Task: estimate the HSE06+rVV10 on r2SCAN+rVV10 geometries result for one Sn atom on free-standing monolayer h-BN with a single B vacancy whose 3 rim atoms are replaced by O (remark: not checked against measurements; assumes that the spin changes freely).
Answer: penetration barrier through the sheet from the landing site 4.94 eV

Task: estimate the DFT-LDA result for wurtzite ZnO with 66.7% Mg on the cation sublattice ((0001) film, ε_xx = ε_yy = +2%, single SQS cell (Mg32Zn16O48), single ferroelectric domain) (remark: not checked against measurements).
Answer: elastic stiffness C11 203 GPa, elastic stiffness C12 116 GPa, elastic stiffness C13 112 GPa, elastic stiffness C33 95 GPa and elastic stiffness C44 59 GPa

Task: estimate the PW6B95-D3(BJ)//ωB97X-D3(BJ) result for the reactant complex of the gas-phase insertion AlCl3 + SiF2 → Al(SiClF2)Cl2 (singlet) (remark: not checked against measurements).
Answer: enthalpy relative to the separated reactants at 298 K -87.8 kJ/mol

Q: What does HSE give for a substitutional molybdenum impurity at the hafnium site in monoclinic hafnium oxide in P2_1/c, No. 14 (charge -1, spin 3/2, about C1 symmetry, nucleus: Hf with 7 O at 2.05 to 2.26 Å, 3.38 Å from the atom with the most spin)?
A: The site spin magnetisation (Voronoi-cell integration) is 0.002 electrons and the N_d↑ − N_d↓ in the atom's PAW sphere is 0.002 electrons.